DFT results

Formula  System  Functional  Remark  Result
bare amorphous InGaZnO4  recoil ejection of Zn from the surface, Zn atom 1.55 Å below the topmost atom, with 3 Zn-O bonds to the surface, recoil along the outward surface normal, 1.16 nm² cell, 0 K  r2SCAN  not checked against measurements; a learned potential made the glass  neutral Zn removal energy at frozen geometry 6.97 eV
rearranged amorphous SiO2 with OH, then modified by adding 4.1 HF per nm²  recoil ejection of H2O from the surface, outward-normal kick to the whole H2O, not covalently bound to the surface, H topmost, 1.45 nm² surface cell at 0 K  r²SCAN+rVV10 on r²SCAN geometries  not checked against measurements; a learned potential made the glass  neutral H2O removal energy at frozen geometry 0.87 eV
initially clean TiN(100) with 8.4 O atoms added per nm²  recoil ejection of N from the surface, N atom 2.26 Å below the topmost atom, with 3 N-Ti bonds to the surface, recoil along the outward surface normal, 0.71 nm² cell, 0 K  r²SCAN+rVV10 on r²SCAN geometries  not checked against measurements  neutral N removal energy at frozen geometry 7.58 eV
rearranged form of amorphous Si3N4 with NH2 and NH, then modified (added HF: 5.2 per nm²)  recoil ejection of SiF(NH2)2 from the surface, kick along the outward normal to the group SiF(NH2)2 as a whole, which has 1 Si-N bond to the surface and whose Si lies 1.87 Å below the highest atom, 1.16 nm² cell at 0 K  r²SCAN+rVV10 on r²SCAN geometries  not checked against measurements; a learned potential made the glass  neutral SiF(NH2)2 removal energy at frozen geometry 5.81 eV
surface-fluorinated monoclinic HfO2(-111) (F areal density 18.3 nm⁻²)  recoil ejection of F from the surface, 50° off-normal (outward) kick at a random open azimuth on the outermost F atom, surface bond count 1 (F-Hf), 1.31 nm² surface cell at 0 K  HSE06 on r²SCAN geometries  not checked against measurements  neutral F removal energy at frozen geometry 6.90 eV
clean Mo(100) + 7.6 Cl/nm²  recoil ejection of MoCl2 from the surface, kick along the outward normal to the group MoCl2 as a whole with ligands that it shared with its neighbours, which has 9 Mo-Mo and 2 Cl-Mo bonds to the surface and whose Mo lies 2.03 Å below the highest atom, 0.79 nm² cell at 0 K  r2SCAN  this method missed its lab check on differences between elements' cohesive energies  neutral MoCl2 removal energy at frozen geometry 8.88 eV
H-passivated Si0.5Ge0.5(100)-2×1 (one H on every dimer atom) after an uptake of 4.9 HF/nm²  recoil ejection of GeH2SiF3 from the surface, T = 0 K, supercell area 1.22 nm², outward normal recoil of the whole GeH2SiF3 species, with its Ge atom 1.66 Å deeper than the topmost atom and 1 Ge–Si bond to the surface  PBEsol on r²SCAN geometries  not checked against measurements  neutral GeH2SiF3 removal energy at frozen geometry 2.89 eV
hydroxylated wurtzite ZnO(0001), with 5.6 bridging OH per nm²  recoil ejection of OH from the surface, surface-normal impulse toward the vacuum on all of OH, linked to the slab by 3 O–Zn bonds, its O located 0.96 Å below the uppermost atom, 1.08 nm² cell at 0 K  r²SCAN+rVV10 on r²SCAN geometries  not checked against measurements; not converged with the k-mesh  neutral OH removal energy at frozen geometry 4.38 eV
dimerized Si(100) (2×1) precovered with one H per dimer atom and loaded with an additional 5.1 HCl per nm²  recoil ejection of Cl from the surface, primary knock-on atom Cl in the topmost position, 1 Cl–Si bond to the slab, directed along the normal toward vacuum, 1.18 nm² cell, 0 K  r2SCAN  this method missed its lab check on differences between elements' cohesive energies  neutral Cl removal energy at frozen geometry 4.46 eV
clean Cu(111) + 4.6 I/nm²  recoil ejection of I from the surface, I recoil perpendicular to and away from the surface, outermost site, 3 I–Cu surface bonds, cell area 0.66 nm², 0 K  RPBE on r²SCAN geometries  the same calculation in r2SCAN missed its lab check on differences between elements' cohesive energies  neutral I removal energy at frozen geometry 2.15 eV
fluorinated α-Al2O3(0001), with 15.3 bridging F per nm², then modified (O replaced by 2 F: 1.5 per nm²)  recoil ejection of AlF2 from the surface, surface-normal impulse toward the vacuum on all of AlF2, linked to the slab by 3 Al–F bonds, its Al located 1.10 Å below the uppermost atom, 1.37 nm² cell at 0 K  r²SCAN+rVV10 on r²SCAN geometries  not checked against measurements  neutral AlF2 removal energy at frozen geometry 8.76 eV
initially bare Ge(100), with buckled dimers (p(2×2)), then modified (added O: 3.1 per nm²)  recoil ejection of Ge from the surface, kick along the outward normal to the Ge atom, which has 1 Ge-Ge and 3 Ge-O bonds to the surface and is outermost, 1.28 nm² cell at 0 K  RPBE on r²SCAN geometries  the same calculation in r2SCAN missed its lab check on differences between elements' cohesive energies  neutral Ge removal energy at frozen geometry 6.18 eV
AlN(0001) partially F-terminated, 3 F to every 4 top-layer Al  recoil ejection of AlF from the surface, AlF (bridging ligands included) kicked normal to and out of the surface, 3 Al-N, 1 Al-F and 1 F-Al bonds to the surface, Al lying 1.69 Å below the top atom, 1.00 nm² lateral cell, 0 K  r²SCAN+rVV10 on r²SCAN geometries  not checked against measurements  neutral AlF removal energy at frozen geometry 12.09 eV
(-111) surface of monoclinic ZrO2, originally clean, then Cl-substituted (O replaced by 2 Cl, 5.3 per nm²)  recoil ejection of ZrCl3 from the surface, surface-normal impulse toward the vacuum on all of ZrCl3, linked to the slab by 3 Zr–Cl bonds, its Zr located 1.59 Å below the uppermost atom, 1.33 nm² cell at 0 K  RPBE on r²SCAN geometries  not checked against measurements  neutral ZrCl3 removal energy at frozen geometry 4.97 eV
clean Al(111) + 7.3 O/nm²  recoil ejection of Al from the surface, outward normal kick, Al site with 8 Al-Al and 2 Al-O bonds to the surface, 0.70 Å down from the uppermost atom, 0.83 nm² surface cell at 0 K  PBEsol on r²SCAN geometries  the same calculation in r2SCAN missed its lab check on differences between elements' cohesive energies  neutral Al removal energy at frozen geometry 6.33 eV
initially bare cubic TaN(100), then modified (N replaced by 3 Cl: 5.2 per nm²)  recoil ejection of Cl from the surface, Cl recoil perpendicular to and away from the surface, outermost site, 4 Cl–Ta surface bonds, cell area 0.77 nm², 0 K  PBEsol on r²SCAN geometries  not checked against measurements  neutral Cl removal energy at frozen geometry 4.92 eV